First-principles data

According to DFT-r2SCAN, the (01-12) surface of Al1 Nb2 Zn3 in R-3m, rhombohedral (half a layer of Zn termination above Nb) has a work function of 4.21 eV.
At the DFT-r2SCAN level, the (11-20) surface of B2 Ca1 Rh3 in P6/mmm, hexagonal (2 Rh termination above CaRhB2) shows a work function of 3.94 eV.
At the DFT-r2SCAN level, the (010) surface of Au3 Zr1 in Pmmn, orthorhombic (2 Au termination above ZrAu) shows a work function of 4.98 eV.
According to DFT-r2SCAN, the (0001) surface of BaNi9P5 in P63/mmc (ending in P over 3 Ni) has a work function of 4.97 eV.
At the DFT-r2SCAN level, the (001) surface of Mg2 N8 Si5 in Cc, monoclinic (Si termination above Mg) shows a work function of 5.27 eV.
At the DFT-r2SCAN level, the (001) surface of Al11 Hf4 Si1 in Pmmm, orthorhombic (HfAl termination above 2 Al) shows a work function of 4.15 eV.
At the DFT-r2SCAN level, the (11-20) surface of Ni1 Sc6 Te2 in P-62m, hexagonal (Sc termination above 2 Sc) shows a work function of 3.31 eV.
According to DFT-r2SCAN, the (210) surface of Mg2Ir5AlB2 in P4/mbm (ending in Mg over IrAl (out of Ir3Al) and Mg) has a work function of 4.38 eV.
At the DFT-r2SCAN level, the (110) surface of Cd1 Cu2 S1 Se3 Sn1 in Cm, monoclinic (half a layer of Se termination above Cd) shows a work function of 5.09 eV.
At the DFT-r2SCAN level, the (010) surface of Ga3 Hf1 Ir2 Ni1 Zr2 in Amm2, orthorhombic (Zr termination above Ir) shows a work function of 3.99 eV.
According to DFT-r2SCAN, the (10-1) surface of Al1 Cu1 V2 in P21/m, monoclinic (half a layer of Al termination above V) has a work function of 3.83 eV.
At the DFT-r2SCAN level, the (010) surface of Mo9 Se11 in Cmcm, orthorhombic (Se termination above 2 Se) shows a work function of 5.39 eV.
At the DFT-r2SCAN level, the (001) surface of Ca5 In1 Zn2 in I4/mcm, tetragonal (half a layer of In termination above 2 Ca) shows a work function of 3.40 eV.
At the DFT-r2SCAN level, the (-111) surface of Cu4NiSi2S7 in P1 (ending in S over Ni) shows a work function of 5.80 eV.
At the DFT-r2SCAN level, the (010) surface of Al1 Au2 U1 in Pnma, orthorhombic (Au termination above Au) shows a work function of 4.36 eV.
At the DFT-r2SCAN level, the (111) surface of rocksalt niobium carbide (half a layer of Nb termination above C) shows a work function of 3.25 eV. When NbC (Fm-3m) is measured, the work function is 4.02 eV (298 K).